Formula, Case, Theory, Remark, Result
N at the asymmetric 70° grain boundary (10 -6 -4 1)/(8 -6 -2 -9) in hcp Ru, "lowest arrangement found, 1.99 solute atoms per nm²", RPBE, not checked against measurements; a lower structure may exist, "segregation energy from its most stable site in bulk Ru, mean per solute atom (negative if bound) -1.94 eV"
C on O's site in free-standing monolayer BiOCl, -, rev-vdW-DF2, not checked against measurements, formation energy when neutral (from graphite and O2 gas) 7.46 eV